Simulation summary

AlYN2 (#33) by derived from a search for surface states (r²SCAN) (remark: may differ on a face or cut of like energy) → semi-local surface gap normalised to the bulk value, E_g,surf/E_g,bulk 91 %
PbHo3N(110) slab (#221) by DFT (r2SCAN) → E_vac − E_F 2.91 eV